Computed values

According to rev-vdW-DF2, SnIn4Te7 in P-3m1, trigonal (remark: doubtful: two programs disagree under rev-vdW-DF2) has an average volume per atom of 31.3 Å³ per atom.
At the GW (G0W0 from HSE06) level, SF6 in Im-3m, cubic (under an applied pressure of 6 GPa) shows a calculated electronic band gap of 13.41 eV.
According to MACE-MPA-0 (machine-learned potential), Ta4IrRhCo2 in Amm2, orthorhombic (remark: without LO-TO splitting) has a top zone-centre optical mode of 179 cm-1.
At the r²SCAN level, VMo5ZrN7 in R3m (remark: doubtful) shows a calculated electronic band gap of 0.00 eV.
According to WC, CrGaB2O6 in R-3, rhombohedral (+2.25% strain applied along the [0001] axis) has an average volume per atom of 8.8 Å³ per atom.
According to GGA-PBEsol, ordered Ba1.5Ca0.5CoO4 in P-3m1, trigonal (remark: not the ground state) has a largest local spin magnetic moment μ_spin of 2.975 μ_B.
According to SevenNet-0 (machine-learned potential), ZnCu2Al3 in P4/mmm (remark: doubtful: it relaxed to a cell whose proportions differ from the given one's by over 8%) has a lowest Γ-point phonon frequency excluding acoustic modes (imaginary reported as negative) of 85.92 cm-1.
According to GGA-PBEsol, Cs4NiPtSe4 in Cm has a hole conductivity effective mass (directional harmonic mean) of 1.917 m_0.
At the vdW-DF level, Pd4Au5 in C2/m shows a DOS near EF (about ±0.2 eV) of 0.442 states/eV per atom.
According to GGA-PBEsol, ordered Cs2Cd0.5Zn0.5Sn in C2/m, monoclinic has a hole conductivity effective mass (directional harmonic mean) of 0.565 m_0.
According to SevenNet-0 (machine-learned potential), MgZrCoIn in F-43m, cubic (at the lattice parameters of MgZrIrIn) has a Hill shear modulus of 12.81 GPa, a Young's modulus (Voigt–Reuss–Hill average) of 36.70 GPa, a C11 of 98.53 GPa, a C12 of 85.81 GPa, a C44 of 20.42 GPa and a Hill-averaged Poisson ratio of 0.432.
At the MACE-MPA-0 (machine-learned potential) level, Rb2SrSn2Se4 in C2/m, monoclinic shows an incompressibility of 17 GPa.
According to r²SCAN, ordered Hg0.5Zn0.5S0.75Te0.25 in R3m, rhombohedral ((11-20)-plane biaxial strain: -1%) has an energy relative to the unstrained structure of 1.362 meV atom⁻¹ and a mean in-plane stress (negative in compression) of -0.898 GPa.
According to r²SCAN, Lu4CSe3 in Cmmm has a DOS near EF (about ±0.2 eV) of 0.269 states/eV per atom.
At the HSEsol level, Sc2C in P-3m1, trigonal shows an average volume per atom of 17.6 Å³ per atom.
According to r²SCAN, Sr3BiO6 in R-3 (+0.5% uniaxial strain along [0001]) has a calculated electronic band gap of 0.00 eV.
At the PET-OMat-S (machine-learned potential) level, ordered Y2Hf0.5Zr1.5O7 in R-3m, rhombohedral shows an average volume per atom of 13.3 Å³ per atom.
At the SevenNet-l3i5+D3(BJ) (machine-learned potential) level, HfSn4S8Se2 in C2/m (-1.5% biaxial strain in the (001) plane) shows an average volume per atom of 22.6 Å³ per atom.
At the GGA-PBEsol level, Li2CdGeS3Se in Cm shows an incompressibility of 42 GPa.
At the GGA-PBEsol level, TaMnIr2 in Pmmm (at 4 GPa) (remark: not the ground state) shows a maximum first-shell bond length around manganese of 2.731 Å and a volume change of -1.369 %.
According to r²SCAN, LuCu2Si in Cmcm, orthorhombic ((100)-plane biaxial strain: -1%) has an average volume per atom of 15.3 Å³ per atom.
At the GGA-PBEsol level, MnWCo3 in Cc, monoclinic (at the lattice parameters of TaWCo3) shows a DOS near EF (about ±0.2 eV) of 1.240 states/eV per atom, a spin polarisation of the electronic states near the Fermi level of 25.37 % and a largest local spin magnetic moment μ_spin of 2.829 μ_B.
At the SOGGA level, Zr4Cd in C2/m shows an average volume per atom of 21.7 Å³ per atom.
At the r2SCAN+rVV10 level, Zr4SiC5 in R3m, rhombohedral shows a DOS near EF (about ±0.2 eV) of 0.540 states/eV per atom.